| crystal | functional | remark | result |
|---|---|---|---|
| one Sr atom on free-standing monolayer 1H-TaS2 with two S vacancies, one in each face and as close as they can be | rev-vdW-DF2 | the same calculation in r2SCAN+rVV10 missed its lab check | ETS (through-sheet penetration, free atom = 0) -0.64 eV; energy at the through-sheet saddle point with respect to bulk strontium 0.94 eV; saddle-point energy for permeation through the sheet, relative to an adatom on the pristine sheet 4.10 eV |
| one Hf atom on free-standing monolayer 1T-PtSe2 with two Se vacancies, one in each face and as close as they can be | HSE06+rVV10 on r2SCAN+rVV10 geometries | the same calculation in r2SCAN+rVV10 missed its lab check | ETS (through-sheet penetration, free atom = 0) -7.38 eV |
| Hf single atom on pristine 2D hexagonal bilayer SiO2, free-standing | r2SCAN+rVV10 | this method missed its lab check | ETS (through-sheet penetration, free atom = 0) 0.60 eV; energy at the through-sheet saddle point with respect to bulk hafnium 7.29 eV |
| single Sb atom on freestanding monolayer h-BN with one B vacancy | HSE06+rVV10 on r2SCAN+rVV10 geometries | the same calculation in r2SCAN+rVV10 missed its lab check; the top is a crossing of two electronic states | ETS (through-sheet penetration, free atom = 0) -2.08 eV; saddle-point energy for permeation through the sheet, relative to an adatom on the pristine sheet -1.90 eV |
| one Sb atom on free-standing monolayer graphene with a single-hexagon pore of six missing atoms | RPBE on r2SCAN+rVV10 geometries | the same calculation in r2SCAN+rVV10 missed its lab check; the saddle is unconfirmed | ETS (through-sheet penetration, free atom = 0) -5.20 eV; saddle-point energy for permeation through the sheet, relative to an adatom on the pristine sheet -5.29 eV |
| one V atom on free-standing pristine monolayer GaSe | r2SCAN+rVV10 | this method missed its lab check; the highest hop lies on one face, not in the crossing | ETS (through-sheet penetration, free atom = 0) -1.03 eV; energy at the through-sheet saddle point with respect to bulk vanadium 3.88 eV |
| one Ti atom on a free-standing InSe monolayer missing one Se atom from its upper face | r2SCAN+rVV10 | this method missed its lab check | ETS (through-sheet penetration, free atom = 0) -2.80 eV; energy at the through-sheet saddle point with respect to bulk titanium 2.07 eV; saddle-point energy for permeation through the sheet, relative to an adatom on the pristine sheet -1.20 eV |
| one Y atom on free-standing pristine monolayer 1T-PtSe2 | HSE06+rVV10 on r2SCAN+rVV10 geometries | the same calculation in r2SCAN+rVV10 missed its lab check; may not be converged | ETS (through-sheet penetration, free atom = 0) -3.69 eV |